First-principles data

TiAgIn (F-43m) by r²SCAN -> rigidity modulus 37 GPa, elastic modulus (E) 98 GPa
rhombohedral Cu₉Au₅ (R-3m) by r²SCAN -> ΔE_f 0.06 eV atom⁻¹
orthorhombic Sc₂Se₃ (Fddd) by r²SCAN -> electron-phonon coupling strength calculated with r2SCAN for 0.1 added electrons per atom 0.22, α²F-weighted log-average phonon energy from r2SCAN with 0.1 excess electrons per atom 18.6 meV, T_c (anisotropic, r2SCAN, 0.1 e⁻/atom doping) 0.0 K, r2SCAN superconducting transition temperature at a doping of 0.1 electrons per atom 0.0 K
tetragonal ordered Cd₀.₅Zn₀.₅I₂ (I4₁cd) by HSE -> theoretical band gap 3.50 eV